| Formula | Space group | System | Functional | Remark | Result |
|---|---|---|---|---|---|
| trigonal Hf2S (dihafnium sulfide) | No. 164 | - | HSE06 | - | density of states within about 0.2 eV of the Fermi level 0.189 states/eV per atom; mean Fermi velocity 6.937 10⁵ m/s |
| hexagonal Nb4SiC2P | No. 187 | - | BEEF-vdW | - | density of states within about 0.2 eV of the Fermi level 0.364 states/eV per atom |
| trigonal CuAu2NiIn | No. 156 | - | rev-vdW-DF2 | - | density of states within about 0.2 eV of the Fermi level 0.559 states/eV per atom |
| tetragonal Ni2AuGa | No. 123 | +2.4% biaxial strain in the (001) plane, other dimensions held | r2SCAN | - | density of states within about 0.2 eV of the Fermi level 0.463 states/eV per atom; mean Fermi velocity 2.237 10⁵ m/s; energy relative to the unstrained cell 16.72 meV/atom; mean in-plane stress, positive in tension 8.164 GPa |
| orthorhombic TiNbGaAl | No. 47 | +2% biaxial strain in the (100) plane | optB86b-vdW | - | density of states within about 0.2 eV of the Fermi level 0.522 states/eV per atom; mean Fermi velocity 5.111 10⁵ m/s; energy relative to the unstrained cell 4.031 meV/atom; mean in-plane stress, positive in tension 2.277 GPa |
| cubic Sc2RuNi | No. 225 | - | PBEsol | - | density of states within about 0.2 eV of the Fermi level 0.434 states/eV per atom; mean Fermi velocity 4.332 10⁵ m/s; shear modulus (Hill average) 59.94 GPa; Young's modulus (Hill average) 157.3 GPa; elastic constant C11 216.0 GPa; elastic constant C12 101.6 GPa |
| tetragonal Sc2RhPd | No. 123 | - | r2SCAN | - | density of states within about 0.2 eV of the Fermi level 0.500 states/eV per atom; mean Fermi velocity 5.565 10⁵ m/s |
| Ga2Sb2SeSTe4 | P2/m | - | MGGAC | doubtful | density of states within about 0.2 eV of the Fermi level 0.354 states/eV per atom |